A freestanding sheet of Mo1 S1 Se1 (No. 58) (2 layers thick) was studied in r2SCAN+D3(BJ), where its directionally averaged hole effective mass (harmonic mean) equals 1.203 m_0.
Se1 Sn1 (No. 9) was studied in r2SCAN+rVV10, where its density equals 6.032 g/cm3, its average nearest-neighbor distance equals 2.731 Å and its average bond length from Se to its 3 closest atoms equals 2.779 Å. Measurements on Se1 Sn1 (Pnma) find a density of 6.18 g/cm³ (theoretical (fully dense) density).
A neutral sulfur-on-tellurium antisite (site 3 of 4) in Cd6 Hg1 S3 Te4 (No. 160) (42 atoms per supercell, pure elements as reference) was studied in SG4 (remark: doubtful: it includes the strain energy of another functional's geometry), where its E_f equals -0.26 eV.
Within PET-OMat-S (machine-learned potential), Ag6 Co3 Ni5 Ru2 (No. 1) is found to have a bulk modulus B0 of 139 GPa.